{"formula": "triclinic Np₂Tl₅Cl₁₂", "sg": "P1", "xc": "r2SCAN+U", "number of 6s electrons per thallium atom in filled states": 2.0, "centre of gravity of the occupied Tl 6s states with respect to the top of the valence band [eV]": -3.34, "number of 6p electrons per thallium atom in filled states": 0.7, "number of 6d electrons per neptunium atom in filled states": 1.8, "number of 5f electrons per neptunium atom in filled states": 4.0, "centre of gravity of the occupied Np 5f states with respect to the top of the valence band [eV]": -1.45}
{"formula": "CsSr2UO5", "sg": "Immm", "xc": "r2SCAN+U", "number of 2p electrons per oxygen atom in filled states": 5.0, "centre of gravity of the occupied O 2p states with respect to the top of the valence band [eV]": -2.72}
{"formula": "monoclinic PuNpLi₂S₄", "sg": "P2/m", "xc": "r2SCAN meta-GGA", "number of 6d electrons per neptunium atom in filled states": 2.0, "number of 5f electrons per neptunium atom in filled states": 4.2, "centre of gravity of the occupied Np 5f states with respect to the top of the valence band [eV]": -0.85, "number of 6d electrons per plutonium atom in filled states": 2.1, "number of 5f electrons per plutonium atom in filled states": 5.3, "centre of gravity of the occupied Pu 5f states with respect to the top of the valence band [eV]": -1.14}
{"formula": "rhombohedral Ga₂MgSr₄", "sg": "R3̄m", "xc": "r2SCAN meta-GGA", "number of 4s electrons per gallium atom in filled states": 1.7, "EF-referenced center of mass of the occupied Ga 4s partial DOS [eV]": -5.55, "number of 4p electrons per gallium atom in filled states": 3.5, "EF-referenced center of mass of the occupied Ga 4p partial DOS [eV]": -0.81}
{"formula": "orthorhombic AgCO₂N₃", "sg": "Pbcm", "xc": "r2SCAN meta-GGA", "number of 4d electrons per silver atom in filled states": 9.8, "centre of gravity of the occupied Ag 4d states with respect to the top of the valence band [eV]": -2.00, "number of 2p electrons per carbon atom in filled states": 1.9, "centre of gravity of the occupied C 2p states with respect to the top of the valence band [eV]": -4.48, "number of 2p electrons per oxygen atom in filled states": 4.4, "centre of gravity of the occupied O 2p states with respect to the top of the valence band [eV]": -3.83}
{"formula": "monoclinic V₁₂BaS₁₆", "sg": "Cm", "xc": "r2SCAN meta-GGA", "number of 5p electrons per barium atom in filled states": 6.0, "centre of gravity of the occupied Ba 5p states with respect to the top of the valence band [eV]": -14.21, "number of 3d electrons per vanadium atom in filled states": 3.8, "centre of gravity of the occupied V 3d states with respect to the top of the valence band [eV]": -2.07, "number of 3p electrons per sulfur atom in filled states": 4.8, "centre of gravity of the occupied S 3p states with respect to the top of the valence band [eV]": -4.10}
{"formula": "orthorhombic TiCuBaS₃", "sg": "Cmcm", "xc": "r2SCAN meta-GGA", "number of 3p electrons per sulfur atom in filled states": 5.1, "centre of gravity of the occupied S 3p states with respect to the top of the valence band [eV]": -3.79}
{"formula": "RbPbPS4", "sg": "P212121", "xc": "r2SCAN+rVV10", "number of 4p electrons per rubidium atom in filled states": 6.0, "centre of gravity of the occupied Rb 4p states with respect to the top of the valence band [eV]": -10.10, "number of 6s electrons per lead atom in filled states": 2.0, "centre of gravity of the occupied Pb 6s states with respect to the top of the valence band [eV]": -6.43, "number of 6p electrons per lead atom in filled states": 1.4, "number of 3p electrons per phosphorus atom in filled states": 2.8}
{"formula": "monoclinic PuCs₄F₇", "sg": "C2/m", "xc": "r2SCAN+U", "number of 5p electrons per cesium atom in filled states": 5.9, "centre of gravity of the occupied Cs 5p states with respect to the top of the valence band [eV]": -8.75, "number of 6d electrons per plutonium atom in filled states": 1.0, "centre of gravity of the occupied Pu 6d states with respect to the top of the valence band [eV]": -5.84, "number of 5f electrons per plutonium atom in filled states": 5.2, "centre of gravity of the occupied Pu 5f states with respect to the top of the valence band [eV]": -0.40}
{"formula": "Ba4AsPBr2", "sg": "P2/m", "xc": "r2SCAN+rVV10", "number of 3p electrons per phosphorus atom in filled states": 5.0, "centre of gravity of the occupied P 3p states with respect to the top of the valence band [eV]": -0.39, "number of 4p electrons per bromine atom in filled states": 5.8, "centre of gravity of the occupied Br 4p states with respect to the top of the valence band [eV]": -4.19}
{"formula": "orthorhombic AuBa₄Te₃", "sg": "Pmmm", "xc": "r2SCAN+rVV10", "number of 5p electrons per barium atom in filled states": 6.0, "EF-referenced center of mass of the occupied Ba 5p partial DOS [eV]": -14.55, "number of 5d electrons per gold atom in filled states": 9.9, "EF-referenced center of mass of the occupied Au 5d partial DOS [eV]": -4.72, "number of 5s electrons per tellurium atom in filled states": 1.9, "EF-referenced center of mass of the occupied Te 5s partial DOS [eV]": -11.36}
{"formula": "monoclinic Ga₄V₃Hf₂", "sg": "P2₁/c", "xc": "r2SCAN meta-GGA", "number of 5d electrons per hafnium atom in filled states": 3.1, "EF-referenced center of mass of the occupied Hf 5d partial DOS [eV]": -2.13, "number of 3d electrons per vanadium atom in filled states": 3.9, "EF-referenced center of mass of the occupied V 3d partial DOS [eV]": -1.42, "number of 4s electrons per gallium atom in filled states": 1.1, "EF-referenced center of mass of the occupied Ga 4s partial DOS [eV]": -6.92}